Simulation summary

Crystal & Symmetry & Functional & E$_{form}$ [eV per atom] \\
\hline
Cd2SSe & P3m1 & PBEsol & -0.58 \\
Ge$_{5}$HfN$_{8}$ & I$\bar{4}$ & rev-vdW-DF2 & -0.30 \\